At the DFT-PBEsol level, monoclinic AgCuIn2S3Te [Cm] shows a ΔE_mix vs. I-42m AgCuIn2S4 and I-42m AgCuIn2Te4 of 21.04 meV per atom.